DFT results

r²SCAN gives NaKGeO₃ (space group Pna2₁, #33) a mean phonon frequency (K) of 122 cm-1, a mean phonon frequency (Na) of 207 cm-1, a mean phonon frequency (Ge) of 291 cm-1 and a mean phonon frequency (O) of 423 cm-1.

r2SCAN + spin-orbit coupling gives electrons in Ti3Pt4Sb4 (space group I-42m) (remark: The undoped crystal's own electrons and holes change the coefficient by 10 μV/K or more up to 10¹⁹ per cm³ at 900 K, and the second set's often at heavier doping and lower temperature too. Those values hang on the gap, and on giving electrons and holes the same relaxation time. HSE06 gives these bands a gap of 1.37 eV) a highest power factor over relaxation time (300 K) of 8.1 ×10¹⁰ W/(m K² s), a highest power factor over relaxation time (600 K) of 21 ×10¹⁰ W/(m K² s) and a highest power factor over relaxation time (900 K) of 30 ×10¹⁰ W/(m K² s).